We ran PBE+U on Ta2NbO6 [P-3m1, #164] and found that its mean density of states in a window of roughly ±0.2 eV centred on E_F is 0.559 states/eV per atom.
When barium iron niobate [P4/mmm, #123] (+1.2% shear deformation between [100] and [001]) is calculated with PBE, the mean density of states in a window of roughly ±0.2 eV centred on E_F is 0.248 states/eV per atom, the spin polarization ratio near the Fermi energy is -49.62 %, the largest single-site spin moment (m_max) is 3.537 μB, the strain-induced change in total energy is 0.527 meV atom⁻¹ and the shear stress component is 1.023 GPa.
When ReMoS4 [P-6m2, #187] (at 4 GPa) is calculated with LDA, the mean density of states in a window of roughly ±0.2 eV centred on E_F is 0.483 states/eV per atom.
We ran PBEsol on CrWN2 [Pmm2] (+2% uniaxial strain along [010], other dimensions held) and found that its mean density of states in a window of roughly ±0.2 eV centred on E_F is 0.643 states/eV per atom, its mean carrier speed at the Fermi energy is 3.321 10⁵ m/s, its strain-induced change in total energy is 7.577 meV atom⁻¹ and its uniaxial normal stress (compression negative) is 13.26 GPa.
We ran PBE on Ni [Fm-3m] and found that its mean density of states in a window of roughly ±0.2 eV centred on E_F is 1.707 states/eV per atom, its mean carrier speed at the Fermi energy is 2.746 10⁵ m/s, its spin polarization ratio near the Fermi energy is -79.55 %, its G_VRH is 92.84 GPa, its isotropic Young's modulus in the Voigt–Reuss–Hill (VRH) scheme is 240.6 GPa and its second-order elastic constant C11 is 274.0 GPa. As measured, it has a shear modulus of 73 GPa (approximate, sample dependent), a Young's modulus of 207 GPa (fcc, average) and a C11 of 246.5 GPa (cubic, single crystal, 298 K).
When Na2PdAgF6 [Fm-3m] is calculated with rev-vdW-DF2, the mean density of states in a window of roughly ±0.2 eV centred on E_F is 0.365 states/eV per atom.
We ran PBEsol on nickel monosilicide [Pnma, #62] (in the NiGe lattice) and found that its mean density of states in a window of roughly ±0.2 eV centred on E_F is 0.341 states/eV per atom.
We ran TPSS on rock-salt HfN [Fm-3m] and found that its mean density of states in a window of roughly ±0.2 eV centred on E_F is 0.308 states/eV per atom and its mean carrier speed at the Fermi energy is 10.73 10⁵ m/s.
We ran LDA (VWN) on ZnSiN2 [P-6m2] and found that its mean density of states in a window of roughly ±0.2 eV centred on E_F is 0.272 states/eV per atom and its mean carrier speed at the Fermi energy is 5.148 10⁵ m/s.
When ordered Hf0.8Ti0.2C [Immm, #71] (biaxially strained by +1.6% in the (100) plane) is calculated with PBEsol, the mean density of states in a window of roughly ±0.2 eV centred on E_F is 0.149 states/eV per atom, the strain-induced change in total energy is 9.956 meV atom⁻¹ and the average in-plane stress (tensile positive) is 8.573 GPa.
We ran PBE on Ta2WRu [P4/mmm] and found that its mean density of states in a window of roughly ±0.2 eV centred on E_F is 0.456 states/eV per atom.
We ran r2SCAN on Ta2SiC [P4/mmm, #123] and found that its mean density of states in a window of roughly ±0.2 eV centred on E_F is 0.427 states/eV per atom, its mean carrier speed at the Fermi energy is 7.248 10⁵ m/s, its G_VRH is 128.1 GPa, its isotropic Young's modulus in the Voigt–Reuss–Hill (VRH) scheme is 322.5 GPa, its second-order elastic constant C11 is 389.4 GPa and its second-order elastic constant C12 is 196.1 GPa.